Simulation summary

When S1 Sb2 Se2 in R3m is calculated with r2SCAN+rVV10, the hole mass (harmonic mean over directions) is 0.678 m_e, the shear modulus (Hill average) is 22.21 GPa, the Young's modulus (Hill average) is 55.52 GPa, the elastic constant C11 is 93.41 GPa and the elastic constant C12 is 30.17 GPa.